GaAs, defect pair of a vacancy on the gallium sublattice and a tellurium dopant on an arsenic site, charge 0, spin 1, about C3v symmetry, nucleus: Ga with 4 As at 2.45 to 2.46 Å, 4.85 Å from the atom with the most spin, mean of 3 alike by hybrid DFT (HSE06) (remark: the ground state is unsure; probably depends on the cell's size; the isotropic part lacks core polarization) => A<sub>iso</sub>(⁶⁹Ga) -6.91 MHz, axial hyperfine coupling constant b of ⁶⁹Ga (with A∥ = a + 2b) 0.15 MHz